Simulation summary

rev-vdW-DF2 run on SiHCl2(ads) on NiSi2(111) (Si-term., 5.2 CH2CHCH2/nm² preadsorbed), A = 1.15 nm² (remark: this method missed its lab check on clean surfaces; the surface itself rearranges; the layer has a lower arrangement that the search missed; the search may have missed a lower arrangement of the layer) finished: formation energy E_f with respect to gaseous HCl, SiH4 and H2 = -1.42 eV, adsorption energy relative to that on the clean surface (positive = destabilized) = 1.01 eV
r²SCAN+rVV10//rev-vdW-DF2 run on Zr(N(CH3)2)Cp adsorbed on Al-terminated D023-ZrAl3(110) (remark: the same calculation in rev-vdW-DF2 missed its lab check) finished: formation energy taking Zr(s), CH4(g), NH3(g) and H2(g) as the reference states = 4.74 eV
r²SCAN run on near-interface H interstitial in the m-ZrO2(001)/a-SiO2 stack, distance 1.5 Å into a-SiO2 from interface 1, bonding: 1 O (charge +1), 1 Si (charge -1), EF = VBM of m-ZrO2, referenced to H2 molecules (remark: one site in one model; the H stays a proton, with its electrons on the stack's own atoms; not checked against measurements) finished: defect formation energy in charge state 0 = 1.28 eV
HSE06 run on interstitial O near the interface of SiO2 on Si0.75Ge0.25(001) strained to Si, 1.8 Å into the Si0.75Ge0.25 from interface 1, bonded to 2 Si at charge 0, bonded to 2 Si at charge -2, Fermi level at the VBM of Si0.75Ge0.25, against O2 molecules (remark: one site in one model; its rebonding leaves an atom further out short of a bond; its depth differs with its charge; not checked against measurements) finished: defect formation energy in charge state -1 = 0.00 eV
r²SCAN+rVV10//rev-vdW-DF2 run on C2H5 adsorbed on Ru(0001) precovered with 1.3 hfac per nm², 1.59 nm² cell, hfac: hexafluoroacetylacetonate (remark: the same calculation in rev-vdW-DF2 missed its lab check on clean surfaces) finished: formation energy (reference species: CH4(g), H2(g)) = 0.58 eV
r²SCAN run on Cl on O's site in amorphous In-Ga-Zn oxide (In:Ga:Zn = 5:1:3), at an O site originally bonded to Zn at 2.10 Å, In at 2.10 Å, In at 2.12 Å, In at 2.33 Å, Fermi level at the conduction band minimum, against ½Cl2 and ½O2 (remark: a learned potential made the glass; not checked against measurements; one site in one model; includes a lasting rearrangement of the glass) finished: formation energy in charge state +1 = 0.94 eV
r²SCAN+rVV10//rev-vdW-DF2 run on OH(ads) on CO-precovered Rh(211) with a CO areal density of 9.4 × 10^14 cm⁻², A = 1.07 nm² (remark: the same calculation in rev-vdW-DF2 missed its lab check on clean surfaces; the slab's lower magnetic state isn't used) finished: formation energy (reference species: H2O(g), H2(g)) = -0.18 eV, adsorption energy relative to that on the clean surface (positive = destabilized) = 0.52 eV
HISS run on interstitial O near the interfaces of the HfO2/SiO2/Si(110) structure, 2.3 Å into the amorphous HfO2 from interface 3, the second interface of SiO2 with HfO2, bonded to 3 Hf + 1 O at charge 0, bonded to 2 Hf at charge -2, Fermi level at the VBM of Si, against O2 molecules (remark: one site in one model; not converged with the cell's size; not checked against measurements) finished: defect formation energy in charge state -2 = 0.02 eV